Calculated properties

| compound | space group | theory | LiNbO₃–NaNbO₃ mixing energy (R3c endmembers as reference) [meV per atom] |
|---|---|---|---|
| NaLiNb₂O₆ | R3, no. 146 | SevenNet-l3i5 (machine-learned potential) | 13.31 |